S diffusion along the Σ3(111)[1-10] symmetric tilt GB in fcc Ir | r2SCAN meta-GGA (remark: this method missed its lab check) | Q along [1-10] (formation + migration) 2.59 eV | Q along [11-2] (formation + migration) 2.59 eV
in-plane Ti diffusion in the Σ5 (310)/[001] symmetric tilt GB of BCC W | RPBE (remark: the same calculation in r2SCAN missed its lab check) | Q along [001] (formation + migration) 3.63 eV | Q along [1-30] (formation + migration) 3.63 eV | activation energy difference relative to bulk diffusion, along the easiest direction -1.35 eV | activation enthalpy of s·δ·D_gb relative to volume diffusion, lowest-energy direction -1.26 eV
B diffusion along the coincidence interface of Ru(0001) with β-Si3N4(0001), matched at 25:3 surface cells, rotated by 30°, Si3N4 strained by 2.6% and 2.6% | r2SCAN meta-GGA (remark: this method missed its lab check; an idealized interface) | Q along [2-1-10] (formation + migration) 1.91 eV | Q along [01-10] (formation + migration) 1.91 eV | activation energy difference relative to bulk diffusion, along the easiest direction 0.16 eV | activation enthalpy of s·δ·D_gb relative to volume diffusion, lowest-energy direction -1.69 eV
Mg diffusion along the Σ11 (113)[1-10] symmetric tilt grain boundary in fcc Cu | r2SCAN meta-GGA (remark: this method missed its lab check) | Q along [1-10] (formation + migration) 1.38 eV | Q along [33-2] (formation + migration) 1.71 eV | activation energy difference relative to bulk diffusion, along the easiest direction -0.41 eV | activation enthalpy of s·δ·D_gb relative to volume diffusion, lowest-energy direction -0.65 eV